Simulation summary

- In4GaAlSb6 (Cm): PBEsol a-axis length 19.66 Å, b 4.525 Å, lattice parameter c 9.063 Å, ρ 5.446 g cm⁻³, mean nearest-neighbour distance 2.727 Å, lattice angle β of the conventional cell 103.4 deg
- ZrNbNi$_{2}$ (Pm, monoclinic), ε_[010] = -3.6%, uniaxial: r2SCAN a-axis length 3.260 Å, b 3.829 Å, lattice parameter c 5.194 Å, ρ 8.133 g cm⁻³, mean nearest-neighbour distance 2.533 Å, min. Nb–1NN distance 2.573 Å
- Y$_{6}$Mn$_{14}$Fe$_{9}$ (Fm-3m, cubic): PBE a-axis length 11.91 Å
- R8 Si, 5 GPa: PBE a-axis length 9.299 Å, lattice parameter c 5.541 Å, ρ 2.697 g cm⁻³, mean nearest-neighbour distance 2.340 Å, min. Si–1NN distance 2.340 Å, longest Si–neighbour distance in the first coordination sphere 2.412 Å; vs measured: Si (diamond, Fd-3m) at ambient pressure: density 2328 kg/m³ (298 K)